We ran r2SCAN+rVV10 on Cu2AuTaTe4 [P-42m] and found that its heat of formation is -0.27 eV atom⁻¹.